Calculated properties

clean h-La2O3(0001) surface, surface O atom (bonded to O and 3 La; 1.5 Å below the adsorbate-free surface's top heavy atom) beside reacted XeF2 (split into Xe (on La) and 2 × F (on La)), adsorbed at a surface density of 0.83 × 10¹⁴ per cm²; r2SCAN ΔSCF on r2SCAN+rVV10 geometries (remark: its lab check passed, but had no case like this; the substrate's O line converged slowly; other products may be lower); O 1s XPS shift due to initial-state effects, measured from the substrate's own peak 2.55 eV
low-cristobalite SiO2 (101) facet terminated by single silanols at 4.9/nm², O atom (in C3H11AlNO3; bonded to H and O; accepting an H bond from O) of the adsorbed product of the step O-AlH2(NMe3)* + O3 → O-AlH(NMe3)(OOOH)* (earlier: AlH3(NMe3) binds at O-H and loses H as H2), adsorbed at a surface density of 0.61 × 10¹⁴ per cm²; r2SCAN ΔSCF on r2SCAN+rVV10 geometries (remark: its lab check passed, but had no case like this; the product may have lower forms); O 1s XPS shift due to initial-state effects, measured from the substrate's own peak 2.53 eV
Si(100)-(2×1), with one OH and one H on each dimer, and every OH on the same side of the row, O atom (in a molecule with no bond to the surface; bonded to C; accepting an H bond from O) of intact adsorbed CF3COOH, coverage 0.85 per nm²; r2SCAN ΔSCF on r2SCAN+rVV10 geometries (remark: not checked against measurements; the surface is metastable, as it has a lower form; at best metastable, as a reacted form is lower); initial-state component of the O 1s binding energy shift with respect to O bound to C in gaseous CF3COOH -0.31 eV